Computed values

compound; symmetry; case; functional; remark; result
gaseous Cu(acac)(OH2); -; name: (acetylacetonato)(aqua)copper; ωB97M-V without VV10//ωB97X-D3(BJ); -; dipole moment 2.41 D
MoOCl₄* → MoOCl₃* + Cl* on Mo(110) already carrying 5.3 × 10¹⁴ O adatoms/cm²; -; surface cell area 1.12 nm²; RPBE//rev-vdW-DF2; "the layer rearranges into a higher form than its reference, and a lower one may exist; an adsorbed state may be short-lived; it may split as it lands; the top lies below the separated reactants or products"; activation barrier from the adsorbed reactant -0.01 eV
gas-phase dissociation SiCpMe → SiMe + Cp; -; -; PBE0-D3(BJ)//ωB97X-D3(BJ); not checked against measurements; bond dissociation energy at 0 K 3.03 eV
H-transfer step from adsorbed CHCHCCHCHC to the Ni(111) surface, CHCHCCHCHC* → CCHCHCCHC* + H*; -; -; RPBE//rev-vdW-DF2; not checked against measurements; reaction energy (each species adsorbed separately) -0.08 eV
freestanding MgO thin film with (210) surfaces and 14 cation layers derived from the Fm-3m rocksalt structure; -; clean surface; r2SCAN+rVV10; not checked against measurements; effective coordination number in cation layer 7 (counted from the surface, mean of both faces) 6.0
F⁻-promoted Si–O bond hydrolysis of the SiO₂ cluster model SiF₃-OSiH₃ in water; -; 3 additional explicit H₂O, etchant at 1 mol L⁻¹, associative reaction path; DLPNO-CCSD(T)/CBS//B3LYP-D4 plus ωB97M-V/SMD solvation; "this method missed its lab check; no saddle was found, so a constrained structure stands in for it; in ωB97M-V/SMD it lies below a neighboring minimum, so is no barrier from that side"; Gibbs energy of the first transition state relative to the separated reactants (Si-F forms, 25 °C) 19.4 kJ/mol
β-Si₃N₄(0001) (NH₂: 6.0 nm⁻², NH: 6.0 nm⁻²); -; band of the N-H stretch of weakly hydrogen-bonded NH bonded to two Si (2 modes per cell) at the reacting site before the step N-H* + MoCl5 → N-MoCl4* + HCl, cell area 1.5 nm²; r2SCAN+rVV10; "such values missed their lab check in r2SCAN+rVV10; rough for a hydrogen-bonded group"; anharmonic wavenumber (Morse estimate) 3222 cm-1
gaseous RuH(CO)4⁺; -; singlet, cation of: tetracarbonylhydridoruthenium; ωB97X-D3(BJ); -; zero-point energy 1.166 eV
gaseous GaH2(NMe3); -; name: dihydrido(trimethylamine)gallium; ωB97M-V//ωB97X-D3(BJ); -; "Ga 4p share of the extra electron's orbital in the relaxed anion 58 %; Ga 4s share of the extra electron's orbital in the relaxed anion 25 %; H 1s share of the extra electron's orbital in the relaxed anion 15 %; root-mean-square radius of the extra electron's orbital in the relaxed anion 2.1 Å"
amorphous In-Ga-Zn-O (In:Ga:Zn = 1:3:2); -; "O atom (bonded to 3 Ga; 2.85 Å from the defect) at an O vacancy (charge +2; the missing O was bonded to 1 In and 3 Ga; nearest metals Ga at 2.2 Å, In at 2.3 Å, Ga at 2.5 Å, Ga at 2.6 Å and Ga at 3.0 Å)"; HSE06 on r2SCAN geometries; "such values missed their lab check; a learned potential made the glass"; quadrupole coupling C_Q of ¹⁷O 6.33 MHz
H-transfer step from adsorbed CCHCHCHCHC to the Rh(111) surface, CCHCHCHCHC* → CCHCHCCHC* + H*; -; -; r2SCAN+rVV10//rev-vdW-DF2; "the same calculation in rev-vdW-DF2 missed its lab check; the slab's lower magnetic state isn't used"; activation barrier from the adsorbed reactant 0.96 eV
tetragonal Nb₄O₆Sr; P4/mmm, No. 123; r2SCAN-optimized geometry; r2SCAN + Boltzmann transport with a constant mean free path; "this method missed its lab check; the mean Hall coefficient's sign depends on the scattering that is assumed; so anisotropic that a polycrystal's value can lie far from the mean; numerically unsure, as it hardly conducts in one direction"; "ordinary weak-field Hall coefficient at 295 K (negative if electron-like) (field along a) 8.57 ×10⁻¹⁰ m³/C; ordinary weak-field Hall coefficient at 295 K (negative if electron-like) (field along c) -2.88 ×10⁻¹⁰ m³/C; ordinary weak-field Hall coefficient at 295 K (negative if electron-like) (averaged over directions) 4.75 ×10⁻¹⁰ m³/C"